Computed values

When Ti(CH3NCH2)(N(CH3)2)Cl2 adsorbed on Al-terminated γ-TiAl(110) is calculated with rev-vdW-DF2, the shortest bond from adsorbate Ti to surface Ti is 2.75 Å, the shortest adsorbate-to-substrate Ti–Al bond distance is 2.88 Å, the shortest adsorbate-to-substrate C–Al bond distance is 2.09 Å, the shortest adsorbate-to-substrate C–Ti bond distance is 2.55 Å, the shortest adsorbate-to-substrate H–Ti bond distance is 2.07 Å and the shortest adsorbate-to-substrate N–Al bond distance is 1.95 Å.
We ran a collision-limit estimate on r²SCAN-D4//PBE0-D3(BJ) on the gas-phase reaction MoO2I2 → MoOI2 + O (remark: not checked against measurements) and found that its log10 k∞ (s⁻¹), upper bound, 200 °C is -50.1, its log10 k∞ (s⁻¹), upper bound, 300 °C is -38.2 and its log10 k∞ (s⁻¹), upper bound, 400 °C is -29.9.
We ran transition-state theory on rev-vdW-DF2//r²SCAN+rVV10 on HfCl4 adsorbed on a full inhibitor layer of butanal (bound by butanal → C4H7O* + ½ H2; 4.0 per nm²), less one molecule per cell, on clean W(110) surface (1.48 nm² cell) (remark: not checked against measurements; with estimated vibrations) and found that its Arrhenius activation energy for molecular desorption (250 °C) is 1.91 eV, its log10[k_des,mol (s⁻¹)] at 150 °C is -4.4, its log10[k_des,mol (s⁻¹)] at 250 °C is -0.1 and its log10[k_des,mol (s⁻¹)] at 350 °C is 2.9.
When breakdown of SiBr(CH3)3 already adsorbed on molybdenum (110) into SiBr(CH3)2* and CH3* is calculated with optB88-vdW//rev-vdW-DF2 (remark: not checked against measurements), the ΔrE for separately adsorbed species is 0.84 eV.
When an O vacancy near the interface of SiO2 on Si0.75Ge0.25(001) strained to Si (0.9 Å into the Si0.75Ge0.25 from interface 1, total charge 0, reaction: Si-Si + H2 → Si-H + H-Si) is calculated with r2SCAN (remark: one path at one site in one model; not checked against measurements), the ETS relative to neutral site + H2(g) is 1.60 eV and the relative energy of the final state (zero: separated neutral site and H2 gas molecule) is -0.44 eV.
When an O atom (neighbours In at 2.05 Å (which has 5 O), In at 2.10 Å (6 O), In at 2.19 Å (6 O); H at 2.28 Å; 2.28 Å from the defect) at interstitial H (charge -1; as H on metal; nearest metals In at 1.9 Å, In at 2.0 Å, In at 2.2 Å, In at 3.2 Å and Zn at 3.3 Å) in a-InZnO (In:Zn = 5:1) is calculated with LAK ΔSCF on r²SCAN geometries (remark: not checked against measurements; a learned potential made the glass; usually not the lowest form at this charge; without the cell's charged background, about 0.2 eV higher per unit of positive charge), the O 1s XPS binding energy shift vs. the mean over O atoms in the defect-free film is -0.66 eV.
When the reaction O-H* + Ru(dmbd)(CO)3 → O-Ru(CO)3(dmbd·H)* (Ru(dmbd)(CO)3 = tricarbonyl(2,3-dimethylbutadiene)ruthenium) at a full inhibitor layer of acetic acid (bound by AcOH + OH* → C2H3O2* + H2O; 0.7 per nm²) on methyl-functionalized amorphous SiO2 (model of SiOCH) with 2.8 Si-CH3/nm² and 1.4 OH/nm² (1.45 nm² cell) is calculated with ωB97M-V//r²SCAN+rVV10 (remark: not checked against measurements; an unconfirmed saddle; one patch of a glass that a learned potential made; the slab may have a lower form), the apparent activation energy relative to the separated reactants is 1.72 eV, the barrier height measured from the adsorbed state is 2.39 eV and the increase in TS energy caused by the inhibitor, relative to the uninhibited surface, each at its best site is 1.22 eV.
We ran DD-PBE0 on HSE06 geometries on the point defect Ge_N in wurtzite GaN (P63mc) (charge +2, spin 3/2, about C3v symmetry, nucleus: Ga with 4 N at 1.92 to 1.96 Å, 5.0 Å from the atom with the most spin, mean of 6 alike) and found that its atomic spin population (Voronoi partitioning) is 0.007 electrons.
We ran B2GP-PLYP-D3(BJ)//ωB97X-D3(BJ) on dissociative electron ionisation of an isolated IrHCl3 molecule into IrHCl2⁺, atomic chlorine and 2 outgoing electrons (remark: not checked against measurements) and found that its 0 K thermochemical limit for the reaction is 12.06 eV.
We ran RPBE on a single Co atom adsorbed at an A-type, square-microfaceted step of Cu(111) (remark: the same calculation in r2SCAN+rVV10 missed its lab check on barriers) and found that its upper-terrace diffusion barrier (hopping) is 0.042 eV, its barrier to adatom hopping along the ascending step edge, on the lower terrace side is 0.330 eV, its step-down diffusion barrier via the hopping mechanism, relative to the upper-edge site is 0.588 eV, its excess energy of the hop-down transition state over the terrace-hop transition state is 0.519 eV, its step-descent barrier by exchange, from the upper step edge is 0.300 eV and its ESB for descent by exchange (descent transition state relative to terrace transition state) is 0.231 eV.
When AlHF2(ads) on Ru(0001) is calculated with optB88-vdW//rev-vdW-DF2 (remark: the same calculation in rev-vdW-DF2 missed its lab check on binding energies), the ΔG_ads (harmonic approximation, 200 °C, 10 Pa) is -1.10 eV, the ΔG_ads (harmonic approximation, 300 °C, 10 Pa) is -0.85 eV and the ΔG_ads (harmonic approximation, 400 °C, 10 Pa) is -0.60 eV.
When the point defect N_i in monoclinic HfO2 (P21/c) (charge -1, on the O site with 3 Hf at 2.04 to 2.14 Å, atom: Hf with 1 N at 2.09 Å and 7 O at 2.10 to 2.30 Å, 2.1 Å from the defect) is calculated with r²SCAN ΔSCF (remark: such values missed their lab check, which had only other elements; the frozen core may make Hf's shifts 10 to 20% too large), the Hf 4f binding energy shift with respect to the pristine bulk is -0.54 eV, the initial-state Hf 4f binding-energy shift with respect to the pristine crystal is -0.41 eV and the screening contribution to the Hf 4f binding-energy shift with respect to the pristine crystal is -0.13 eV.
We ran r²SCAN+rVV10 on an isolated slab with 4 metal-atom layers built from bulk P21/c Hf0.5Zr0.5O2 in the (111) orientation (Hf and Zr in alternate planes, bare) (remark: not checked against measurements) and found that its mean cation–anion bond length in cation layer 1 (numbered from the surface, average of the two faces) is 2.108 Å and its mean cation–anion bond length in cation layer 2 (numbered from the surface, average of the two faces) is 2.130 Å.
We ran HSE06 on r²SCAN+rVV10 geometries on C_N at the 180° domain wall parallel to (10-10) in hexagonal wurtzite AlN (the zigzag inversion boundary IDB*, charge -1, one defect per 185 Å² of wall, wall moving held flat) (remark: not checked against measurements; uncorrected for its images' field, which can attract the wall) and found that its migration barrier for the domain-wall step through the defect, easier direction is 5.595 eV, its domain-wall step barrier through the defect, harder direction is 5.686 eV, its maximum cumulative energy rise as the domain wall passes the defect, easier direction is 5.977 eV and its largest overall uphill energy for the domain wall to get past the defect, harder of the two directions is 5.997 eV.
We ran CCSD(T)//ωB97X-D3(BJ) on the gas-phase dissociation WCl → W + Cl (remark: not checked against measurements; a ground state's spin is unsure) and found that its dissociation energy at 0 K is 4.14 eV.
When the gas-phase ion-pair formation e⁻ + CN → N⁺ + C⁻ + e⁻ (parent molecule: cyano radical) is calculated with r²SCAN-D4//ωB97X-D3(BJ) (remark: not checked against measurements), the 0 K thermochemical limit for the reaction is 20.89 eV.